Simulation summary

SCAN+rVV10 run on PdRu5Ge3 in Amm2 finished: density of states within about 0.2 eV of the Fermi energy = 0.790 states/eV per atom
TM run on PbTi4C2Se in P-6m2, constrained to the Zr4PbC2Se lattice finished: density of states within about 0.2 eV of the Fermi energy = 0.565 states/eV per atom
DFT (PBEsol) run on V4C2GaSn in P-6m2 finished: density of states within about 0.2 eV of the Fermi energy = 0.619 states/eV per atom, shear modulus (VRH average) = 112.1 GPa, Young's modulus E in the Hill approximation = 278.7 GPa, C11 = 322.3 GPa, C12 = 100.0 GPa, C13 = 119.7 GPa
PBEsol+SOC run on lanthanum diselenide (LaSe2) in P4/nmm finished: density of states within about 0.2 eV of the Fermi energy = 0.180 states/eV per atom
DFT (PBEsol) run on ZnMn3Ca4 in Pmm2, external pressure of 1.5 GPa finished: density of states within about 0.2 eV of the Fermi energy = 0.938 states/eV per atom, spin polarisation of the electronic states near the Fermi level = -49.50 %, largest single-site spin moment (m_max) = 3.453 μ_B
revTPSS run on Lu3PBi2 in P-3m1, -0.75% biaxial strain in the (0001) plane finished: density of states within about 0.2 eV of the Fermi energy = 0.232 states/eV per atom
DFT (PBEsol) run on V3FeAl2C2 in P3m1, +1% biaxial strain in the (0001) plane finished: density of states within about 0.2 eV of the Fermi energy = 0.531 states/eV per atom, spin polarisation of the electronic states near the Fermi level = -15.09 %, largest single-site spin moment (m_max) = 1.411 μ_B, strain energy per atom = 2.252 meV per atom, average in-plane stress (σxx + σyy)/2 (tensile > 0) = 3.314 GPa
r2SCAN meta-GGA run on ZrCu in Pm-3m finished: density of states within about 0.2 eV of the Fermi energy = 1.365 states/eV per atom, average Fermi velocity = 2.933 10⁵ m/s
vdW-DF run on TaHfS2Te2 in P3m1 finished: density of states within about 0.2 eV of the Fermi energy = 0.564 states/eV per atom
HSE06 hybrid DFT run on SnFe5 in P4/mmm finished: density of states within about 0.2 eV of the Fermi energy = 0.451 states/eV per atom, spin polarisation of the electronic states near the Fermi level = -45.36 %, shear modulus (VRH average) = 51.57 GPa, Young's modulus E in the Hill approximation = 132.9 GPa, C11 = 152.2 GPa, C12 = 100.4 GPa
DFT-LDA run on ZnPt4Fe in P4/mmm, under biaxial strain of -4.5% in the (001) plane, other dimensions fixed finished: density of states within about 0.2 eV of the Fermi energy = 0.714 states/eV per atom, spin polarisation of the electronic states near the Fermi level = 15.11 %, largest single-site spin moment (m_max) = 2.491 μ_B, mL (most magnetic element) = 0.044 μ_B, strain energy per atom = 118.0 meV per atom, average in-plane stress (σxx + σyy)/2 (tensile > 0) = -34.44 GPa
DFT-LDA run on Y3PSb2 in P-3m1, -0.75% biaxial strain in the (0001) plane finished: density of states within about 0.2 eV of the Fermi energy = 0.182 states/eV per atom
DFT-LDA run on Ni3CoGeSi3 in R3, (0001) biaxial strain, ε = -3% finished: density of states within about 0.2 eV of the Fermi energy = 0.398 states/eV per atom
TASK run on La2Ag2Cu in C2/m finished: density of states within about 0.2 eV of the Fermi energy = 0.686 states/eV per atom
r2SCAN meta-GGA run on Co4HfSc3 in Pmmm, (001) biaxial strain, ε = -1.5% finished: density of states within about 0.2 eV of the Fermi energy = 0.341 states/eV per atom, spin polarisation of the electronic states near the Fermi level = 42.97 %, largest single-site spin moment (m_max) = 1.017 μ_B
AM05+SOC run on Mn2Co3Ge in P-3m1 finished: density of states within about 0.2 eV of the Fermi energy = 0.349 states/eV per atom, largest single-site spin moment (m_max) = 2.893 μ_B, largest orbital moment magnitude on any atom = 0.033 μ_B
r2SCAN+SOC run on ZnPd2Ag in P4/mmm, relaxed from Cmmm finished: density of states within about 0.2 eV of the Fermi energy = 0.191 states/eV per atom, average Fermi velocity = 7.701 10⁵ m/s, energy relative to the Fm-3m phase = 10.83 meV per atom
r2SCAN meta-GGA run on SnRh7 in Fm-3m finished: density of states within about 0.2 eV of the Fermi energy = 0.961 states/eV per atom
SCAN+rVV10 run on NbSi2O6 in P-31m, uniaxial strain ε = +1.5% along [0001] finished: density of states within about 0.2 eV of the Fermi energy = 0.646 states/eV per atom, strain energy per atom = 2.084 meV per atom, uniaxial stress σ (positive in tension) = 4.914 GPa
r2SCAN meta-GGA run on Pt2Rh3Fe2 in C2/m (remark: not the ground state) finished: density of states within about 0.2 eV of the Fermi energy = 0.885 states/eV per atom, spin polarisation of the electronic states near the Fermi level = -2.90 %, largest single-site spin moment (m_max) = 3.443 μ_B
vdW-DF-cx run on RuBaN3 in Pmc2_1 finished: density of states within about 0.2 eV of the Fermi energy = 0.274 states/eV per atom
HSE06 hybrid DFT run on AlPtZr in P-62m, uniaxial strain ε = -3% along [1-100] (remark: doubtful: the average over energy may be far from the value at the Fermi level itself, and can even change the other way) finished: density of states within about 0.2 eV of the Fermi energy = 0.520 states/eV per atom
r2SCAN meta-GGA run on GaCo2Fe in Fm-3m finished: density of states within about 0.2 eV of the Fermi energy = 0.385 states/eV per atom, average Fermi velocity = 5.007 10⁵ m/s, spin polarisation of the electronic states near the Fermi level = -4.61 %, largest single-site spin moment (m_max) = 2.914 μ_B
DFT (PBEsol) run on Ni2La3N3P2 in I4/mmm finished: density of states within about 0.2 eV of the Fermi energy = 0.310 states/eV per atom, shear modulus (VRH average) = 84.11 GPa, Young's modulus E in the Hill approximation = 214.1 GPa, C11 = 246.9 GPa, C12 = 100.8 GPa, C13 = 97.79 GPa
DFT (PBEsol) run on MoK3O4 in I-43m finished: density of states within about 0.2 eV of the Fermi energy = 0.571 states/eV per atom, spin polarisation of the electronic states near the Fermi level = 92.53 %, largest single-site spin moment (m_max) = 0.675 μ_B
DFT-LDA run on Sn4Ir3 in C2/m finished: density of states within about 0.2 eV of the Fermi energy = 0.551 states/eV per atom
DFT (PBEsol) run on GaRhPu in P-62m (remark: not the ground state) finished: density of states within about 0.2 eV of the Fermi energy = 2.458 states/eV per atom, spin polarisation of the electronic states near the Fermi level = 70.36 %, largest single-site spin moment (m_max) = 4.665 μ_B
HSE06 hybrid DFT run on Fe6NiCo in Cmmm, strained +4.5% in shear between [010] and [100] finished: density of states within about 0.2 eV of the Fermi energy = 0.410 states/eV per atom, spin polarisation of the electronic states near the Fermi level = -48.29 %, largest single-site spin moment (m_max) = 3.131 μ_B, strain energy per atom = 3.342 meV per atom, shearing stress (τ) = 1.220 GPa
r2SCAN meta-GGA run on GaCu2YCa in Imm2, constrained to the CaYIr2Ga lattice finished: density of states within about 0.2 eV of the Fermi energy = 0.544 states/eV per atom
SOGGA11 run on In3Ni4 in I4/mmm (remark: doubtful) finished: density of states within about 0.2 eV of the Fermi energy = 0.877 states/eV per atom
HSE06 hybrid DFT run on In4N2AsSb in Pmm2 finished: density of states within about 0.2 eV of the Fermi energy = 0.106 states/eV per atom
optB86b-vdW run on In3Se4 in R-3m finished: density of states within about 0.2 eV of the Fermi energy = 0.168 states/eV per atom